Computed values

- the second transition state in the aqueous oxidation of the Si-Si bond of SiH2(SiH3)-SiH3 (a cluster model of silicon) by H2O2, 6 further explicit waters, etchant at 1 mol/L, multistep oxidation; at this point: Si-O forms, Si-Si breaks, O-O breaks and H transfer: B3LYP-D4/C-PCM Si-Si bond distance (bond to the leaving group) 2.462 angstrom, abs(ν_imag) 553 cm^-1, Si···O distance for the bond being formed 2.602 angstrom, angle between the forming bond and the leaving-group bond 42 °
- second transition state in the aqueous oxidation of the Si-Si bond of SiH(NH2)2-SiH3 (a cluster model of silicon-rich nitride) by H2O2, 3 further explicit waters, etchant at 1 mol/L, multistep oxidation; at this point: Si-O forms, Si-Si breaks, O-O breaks and H transfer: B3LYP-D4/C-PCM Si-Si bond distance (bond to the leaving group) 2.468 angstrom, abs(ν_imag) 376 cm^-1
- the first intermediate in the aqueous cleavage of the Si-Si bond of SiF3-SiH(SiH3)2 (a cluster model of silicon) by HF2⁻, 3 further explicit waters, etchant at 1 mol/L, associative path; at this point: adduct: B3LYP-D4/C-PCM Si-Si bond distance (bond to the leaving group) 2.341 angstrom
- second transition state in the aqueous cleavage of the Si-Si bond of SiH(SiH3)(OH)-SiH3 (a cluster model of silicon) by HF2⁻ with NH4⁺, 3 further explicit waters, etchant at 1 mol/L, its parts already together, associative path; at this point: Si-Si breaks and 3 H transfers: B3LYP-D4/C-PCM Si-Si bond distance (bond to the leaving group) 3.577 angstrom, abs(ν_imag) 60 cm^-1
- intermediate of the gas-phase reaction CoCp(CO) + Si(OH)3(Si(OH)3) → Co(Si(OH)3)2Cp(CO), triplet, with both the old and the new bonds; second reactant: a molecular model of an oxygen vacancy, which is an Si-Si bond; surface modeled: silica: ωB97X-D3(BJ) Si···Si separation for the bond broken by the reaction 2.53 angstrom, Mayer bond index of the scissile Si–Si bond 0.50, Co–Si bond length (shorter bond formed by the reaction) 2.36 angstrom, Mayer BO of the shorter Co-Si bond created by the reaction 0.59, internuclear distance R(Co–Si) for the longer bond formed on going from reactants to products 2.37 angstrom, MBO of the longer Co–Si bond formed by the reaction 0.46
- intermediate in the aqueous cleavage of the Si-Si bond of SiF-Si at a corner of a ten-atom cage cut from silicon and capped with H, as on a (111) face (a cluster model of silicon) by water (helped by H3PO4), 3 further explicit waters, etchant at 1 mol/L, associative path; at this point: adduct: B3LYP-D4/C-PCM Si-Si bond distance (bond to the leaving group) 2.474 angstrom, interatomic distance between Si and O in the new bond 1.797 angstrom, angle θ between the newly formed bond and the bond to the leaving group (LG) 89 °
- second transition state in the aqueous cleavage of the Si-Si bond of Si(OH)3-Si(SiH3)2GeH3 (a cluster model of SiGe) by F⁻, 3 further explicit waters, etchant at 1 mol/L, associative path; at this point: Si-Si breaks: B3LYP-D4/C-PCM Si-Si bond distance (bond to the leaving group) 2.928 angstrom, abs(ν_imag) 38 cm^-1
- first intermediate in the aqueous cleavage of the Si-Si bond of SiH(OSiH3)2-SiH3 (a cluster model of silicon's native oxide) by OH⁻ with N(CH3)4⁺, 3 further explicit waters, etchant at 1 mol/L, its parts already together, associative path; at this point: adduct: B3LYP-D4/C-PCM Si-Si bond distance (bond to the leaving group) 2.353 angstrom
- first intermediate in the aqueous cleavage of the Si-Si bond of SiF3-Si(SiH3)(GeH3)2 (a cluster model of SiGe) by F⁻, 3 further explicit waters, etchant at 1 mol/L, associative path; at this point: adduct: B3LYP-D4/C-PCM Si-Si bond distance (bond to the leaving group) 2.347 angstrom
- third transition state in the aqueous cleavage of the Si-Si bond of SiH(NH2)2-SiH3 (a cluster model of silicon-rich nitride) by HF, 3 further explicit waters, etchant at 1 mol/L, associative path; at this point: Si-O forms: B3LYP-D4/C-PCM Si-Si bond distance (bond to the leaving group) 2.335 angstrom, abs(ν_imag) 85 cm^-1, Si···O distance for the bond being formed 2.738 angstrom, angle between the forming bond and the leaving-group bond 70 °
- second transition state in the aqueous cleavage of the Si-Si bond of SiH3-SiH3 (a cluster model of silicon) by HF, 4 further explicit waters, etchant at 1 mol/L, associative path; at this point: Si-Si breaks and H transfer: B3LYP-D4/C-PCM (remark: a structure keeps a stray imaginary mode) Si-Si bond distance (bond to the leaving group) 3.275 angstrom, abs(ν_imag) 304 cm^-1
- transition state no. 3 in the aqueous HF2⁻ reaction that cleaves the homonuclear Si-Si bond of SiH(SiH3)2-SiH3, a silicon cluster model, 6 further explicit waters, etchant at 1 mol/L, associative path; at this point: 2 H transfers: B3LYP-D4/C-PCM Si-Si bond distance (bond to the leaving group) 3.542 angstrom, abs(ν_imag) 942 cm^-1
- second intermediate in the aqueous cleavage of the Si-Si bond of SiH(SiH3)(OH)-SiH3 (a cluster model of silicon) by HF with H3O⁺, 3 further explicit waters, etchant at 1 mol/L, its parts already together, associative path; at this point: adduct: B3LYP-D4/C-PCM Si-Si bond distance (bond to the leaving group) 2.351 angstrom, interatomic distance between Si and F in the new bond 1.717 angstrom, angle θ between the newly formed bond and the bond to the leaving group (LG) 101 °
- the second transition state in the aqueous oxidation of the Si-Si bond of Si(OSiH3)(SiH3)(OH)-SiH3 (a cluster model of silicon with oxygen) by peracetic acid, 3 further explicit waters, etchant at 1 mol/L, multistep oxidation; at this point: Si-O forms, Si-Si breaks and O-O breaks: B3LYP-D4/C-PCM Si-Si bond distance (bond to the leaving group) 2.428 angstrom, abs(ν_imag) 437 cm^-1
- second transition state in the aqueous cleavage of the Si-Si bond of Si(OH)3-Si(SiH3)(GeH3)2 (a cluster model of SiGe) by OH⁻, 3 further explicit waters, etchant at 1 mol/L, associative path; at this point: Si-Si breaks: B3LYP-D4/C-PCM Si-Si bond distance (bond to the leaving group) 2.761 angstrom, abs(ν_imag) 96 cm^-1